First-principles data

| crystal | space group | system | theory | remark | result |
|---|---|---|---|---|---|
| non-crystalline Si3N4 with 4.3 surface NH2 and 4.3 surface NH per square nanometer | - | Mo(CO)6 adsorbed, 1.16 nm² supercell | ωB97M-V//r²SCAN+rVV10 | not checked against measurements; one patch of a glass that a learned potential made; the slab has a lower form | energy of molecular adsorption, with negative values meaning bound -0.60 eV |
| diamond cubic silicon | Fd-3m | oxygen–carbon complex (O_i–C_i), charge 0, Cs symmetry, local vibrational mode: the 3rd highest of 5 | RPBE at r²SCAN's lattice | - | harmonic vibrational frequency (64-site supercell, single k-point) 720 cm^-1 |
| amorphous InGaZnO4 (cooled at 3 K/ps) | - | Zn atom (neighbours O at 1.91, 1.93, 2.00 and 2.16 Å; H at 1.67 Å; nearest metal Zn at 2.81 Å; 1.67 Å from the defect) at interstitial H (charge 0; as H on metal; nearest metals Zn at 1.7 Å, Zn at 1.7 Å, Ga at 2.8 Å, In at 3.1 Å and In at 3.2 Å) | LAK on r²SCAN geometries | a learned potential made the glass; the structure isn't a minimum in HSE06; this form is never the stable one in HSE06 | local s spin magnetization inside the PAW sphere -0.014 electrons; α minus β p-electron population in the atom's PAW sphere -0.002 electrons; d-projected spin population within the atomic PAW sphere 0.098 electrons |
| Ge (germanium) | P6_3/mmc | Te substituting for Ge at the I3-type (T2) stacking fault on the (0001) plane, q = 0 | PBEsol on rescaled r²SCAN geometries (VASP) | not checked against measurements; the charge may not stay on the guest; a lower structure may be missing | segregation energy at the site closest to the fault plane (negative = bound) 0.084 eV; segregation energy at the lowest-energy site near the fault (negative = bound) 0.064 eV |
| perovskite-type SrTiO3 co-doped on the Ti sublattice with 1 Ga and 1 Nb per 4 formula units | - | relaxed to zero stress, lowest-energy configuration sampled, SG P4 | DFT-PBEsol | not checked against measurements | min. optical phonon freq. at Γ (20 atoms/cell, no NAC) 47 cm^-1; maximum optical phonon frequency at Γ (20-atom cell, LO–TO splitting neglected) 826 cm^-1 |
| polar Pca2₁ ZrO2 containing Ba on 3.12% of cation sites together with compensating O-site vacancies on 1.56% of O sites | - | film constrained in plane to the (111) net of the polar phase, biaxially strained by +2%, own lowest-energy orientation, alloy modeled by one Zr31BaO63 SQS | DFT-r2SCAN | not checked against measurements | theoretical band gap (counting any defect levels) 4.21 eV |
| wurtzite AlN co-doped with Zn (8.33% of cation sites) and Zr (8.33% of cation sites) | - | zero external stress, single Al40Zn4Zr4N48 SQS cell, concerted ferroelectric switching via layered hexagonal geometry | r²SCAN+rVV10 | - | mean anion displacement relative to the cations 1.142 angstrom; effective charge of an anion over its travel -2.97 e |
| amorphous In-Zn-O with In:Zn = 1:3 | - | O atom (bonded to 4 Zn at 1.95 to 2.10 Å), pristine, quenched model 4 | r²SCAN with semicore states | such values missed their lab check; a learned potential made the glass | ¹⁷O quadrupole coupling C_Q (eQV_zz/h) 1.48 MHz |
| splitting of a free PbCl2 molecule into neutral PbCl and Cl fragments | - | - | PBE0-D3(BJ)//ωB97X-D3(BJ) | not checked against measurements | BDE at 0 K 3.40 eV |
| polar Pca2₁ HfO2 containing Sr on 3.12% of cation sites together with compensating O-site vacancies on 1.56% of O sites | - | (001) film with ε_xx = ε_yy = +2% in the film plane, one quasirandom Hf31SrO63 supercell, monodomain, index 1 for the long axis, index 3 for the polarization direction relative to fluorite | r²SCAN+rVV10 | not checked against measurements | piezoelectric constant e33 -2.06 C/m2; piezoelectric constant e31 -2.94 C/m2; piezoelectric constant e32 -1.94 C/m2; piezoelectric constant e15 -0.60 C/m2; piezoelectric constant e24 0.35 C/m2 |
| the aqueous oxidation of the Si-H bond of Si(OSiH3)(SiH3)2-H (a cluster model of silicon's native oxide) by HO2⁻ | - | 3 further explicit waters, etchant at 1 mol/L, multistep oxidation | ωB97M-V/C-PCM//B3LYP-D4 | this method missed its lab check; probably too high, as this functional overestimates saddles with a long O-O bond | free energy of the second transition state (formation of the H-O bond with cleavage of the Si-H and O-O bonds) with respect to the isolated reactants at 25 °C 48.2 kJ mol⁻¹ |
| the gas-phase ion-pair formation e⁻ + SiH2Br → SiH2⁺ + Br⁻ + e⁻ | - | - | ωB97M-V//ωB97X-D3(BJ) | not checked against measurements | thermochemical threshold E_th(0 K) 8.66 eV |
| amorphous indium gallium zinc oxide with an atomic ratio of In:Ga:Zn = 2:1:1 | - | nearest metal to an H on metal at an O vacancy holding one H (charge +1) | LAK ΔSCF on r²SCAN geometries | not checked against measurements; a learned potential made the glass | intersite spread in the chemical shift of the Ga 2p photoelectron binding energy (1σ, restricted to the 7 sites where that atom is Ga) 0.23 eV |
| the gas-phase dissociation W(CO)5(N2)⁻ (in loosely held pieces) → W(CO)4(N2)⁻ + CO | - | - | ωB97M-V//ωB97X-D3(BJ) | not checked against measurements | fragmentation energy at 0 K 1.12 eV |
| Be4B (tetraberyllium boride) | P4/nmm | structure optimized with r2SCAN | PBEsol + Boltzmann transport with a constant mean free path | not checked against measurements | transverse ordinary magnetoresistance Δρ/ρ_0 (three-axis mean, B × mean free path = 100 T·nm) 0.23 %; transverse ordinary magnetoresistance Δρ/ρ_0 (three-axis mean, B × mean free path = 1000 T·nm) 12 %; ordinary (orbital) longitudinal magnetoresistance averaged over three axes at a field–mean-free-path product of 100 T nm 0.087 %; ordinary (orbital) longitudinal magnetoresistance averaged over three axes at a field–mean-free-path product of 1000 T nm 4.5 % |
| the aqueous equilibrium [Ge(C6H6O7)(OH)2(H2O)2] ⇌ [Ge(C6H5O7)(OH)2(H2O)]⁻ + H2O + H⁺ | - | ligand, in any protonation state: citrate | PBE0-D3(BJ)/SMD//B3LYP-D4 with 12 explicit outer waters | the same calculation in ωB97M-V/SMD missed its lab check; the method's mean absolute error on like measurements is 2.2 log units | pKa (25 °C) -3.0 |
| gas-phase dissociative electron attachment e⁻ + MoO2(NEt2) → MoO2⁻ + NEt2 | - | - | ωB97M-V//ωB97X-D3(BJ) | not checked against measurements | thermochemical threshold E_th(0 K) 1.73 eV |
| gas-phase reaction HfF4(NH3) → HfF4 + NH3 | - | - | PBE0-D3(BJ) | not checked against measurements | bond dissociation enthalpy at 298 K 95.7 kJ mol⁻¹; ΔS_rxn at 298 K and 1 bar 127 J/(mol K) |
| gaseous ZrCl4(NH3) | - | name: amminetetrachlorozirconium | ωB97M-V without VV10//ωB97X-D3(BJ) | not checked against measurements | rotationally averaged electronic polarisability in the static limit 16.3 Å3 |
| one Fe atom on unsupported monolayer 1H-MoS2 with a 21.8° tilt boundary of pentagon-heptagon pairs, Mo-Mo bonded | - | - | r²SCAN+rVV10 | not checked against measurements; leaving the opening costs more | E_b for penetration through the sheet, from the landing site 0.84 eV |
| Al in place of one Ni atom 0.2 Å below the Al/Ni-terminated NiAl(110) surface | - | - | BEEF-vdW on rescaled rev-vdW-DF2 geometries | the same calculation in rev-vdW-DF2 missed its lab check on pure metals | energy to replace one nickel atom with aluminum, using solid aluminum and ferromagnetic solid nickel as reservoirs 0.53 eV; energy of segregation from the corresponding site 4.2 Å deep to this site (negative if favorable) -1.13 eV |
| oxidation of the Si–Sn bond in the SiGeSn cluster model SiF3-SnH3 by HO2⁻ in water | - | 3 additional explicit water molecules, 1 M etchant, stepwise oxidation | r²SCAN-D4/SMD//B3LYP-D4 | this method missed its lab check | Gibbs free energy of intermediate 7 (adduct) relative to the separated reactants at 25 °C -64.1 kJ mol⁻¹; Gibbs energy of the eighth transition state relative to the separated reactants (Sn-O forms, Si-Sn breaks and O-O breaks, 25 °C) -68.1 kJ/mol; Gibbs free energy of the product complex relative to the separated reactants at 25 °C -519.3 kJ mol⁻¹ |
| free-standing (100) slab of polar orthorhombic (Pca21) ZrO2 with 6 cation layers | - | polar c direction, nothing adsorbed, each 51 Å² 1×2 cell with 1 O vacancy and 2 Gd in place of Zr, Gd in the second cation plane from the top | PBEsol on r²SCAN+rVV10 geometries | the same calculation in r2SCAN+rVV10 missed its lab check; the doped film is only metastable; the doped film is only metastable with the dopants in the middle | segregation energy (mid-film reference, negative values favorable) -0.141 eV per Gd |
| AlN | P63mc | Zr on Al's site at the inversion domain boundary of the type IDB* on (10-10), charge +1 | DFT-r2SCAN | - | Bader charge of Zr at the site nearest the fault plane 2.32 e; nearest-neighbour distance of Zr at the site closest to the fault plane 2.029 angstrom; Bader charge of Zr far from the fault 2.31 e; nearest-neighbor distance of Zr far from the fault 2.035 angstrom |